Simulation summary

rhombohedral OsLiF6 in R-3 by PBEsol => net moment 0.4 μB/atom